First-principles data

GaIrO4 (P21/c) | DFT (r2SCAN) | total magnetic moment per atom: 0.00 μB per atom